the gas-phase dissociative ionization e⁻ + AlH3(NHMe2) → AlH3⁺ + HNMe2 + 2 e⁻ was studied in r2SCAN-D4//ωB97X-D3(BJ) (remark: not checked against measurements), where its thermochemical threshold energy at 0 K equals 11.57 eV.

the gas-phase dissociation Me2NNH2 → NMe2 + NH2 (parent molecule: 1,1-dimethylhydrazine) was studied in r2SCAN-D4//ωB97X-D3(BJ) (remark: not checked against measurements), where its bond dissociation energy at 0 K equals 2.24 eV.

Within HSE06 ΔSCF on r2SCAN geometries, a Ga atom (neighbours O at 1.79, 1.82, 1.85 and 1.95 Å; nearest metal Zn at 3.12 Å) in amorphous InGaZnO4 of low density (4.75 g/cm³) (defect-free, quenched sample 4) (remark: not checked against measurements; a learned potential made the glass) is found to have a core-level Ga 2p binding-energy shift (relative to its element's mean in the defect-free film) of 0.25 eV.

gas-phase In(O₂CH)⁺ production via e⁻ + In(O₂CH)₂ → In(O₂CH)⁺ + O₂CH + 2e⁻ was studied in B2GP-PLYP-D3(BJ)//ωB97X-D3(BJ) (remark: not checked against measurements), where its thermochemical threshold energy at 0 K equals 11.40 eV.

dissociative electron attachment to gas-phase Co(SiH₃)(CO)₃ producing Co(CO)₃⁻ and SiH₃ was studied in B2GP-PLYP-D3(BJ)//ωB97X-D3(BJ) (remark: not checked against measurements; the double hybrid and the other functionals disagree), where its thermochemical threshold energy at 0 K equals -0.84 eV.

Within PBE0-D3(BJ), the gas-phase reaction LaCp2F → LaCp2 + F (remark: not checked against measurements) is found to have a bond dissociation enthalpy at 298 K of 632.7 kJ/mol and a reaction entropy at 298 K and 1 bar of 102 J/(mol K).

3L WS₂ (AbA/CaC/AcA) (anion positions in capital letters, lowest atomic plane first) was studied in rev-vdW-DF2 with spin-orbit coupling (remark: not checked against measurements), where its share of the conduction band minimum on layer 2 from the bottom equals 62 % and its share of the conduction band minimum on layer 3 from the bottom equals 15 %.

The 16 Ga atoms in amorphous In-Ga-Zn oxide (In:Ga:Zn = 4:2:3) (defect-free, quenched sample 4) was studied in r2SCAN with semicore states (remark: such values missed their lab check; a learned potential made the glass), where its mean size of the quadrupole coupling C_Q of ⁷¹Ga (over all) equals 19.4 MHz, its mean size of the quadrupole coupling C_Q of ⁷¹Ga (over the 11 bonded to 4 O) equals 21.8 MHz and its mean size of the quadrupole coupling C_Q of ⁷¹Ga (over the 5 bonded to 5 O) equals 14.0 MHz.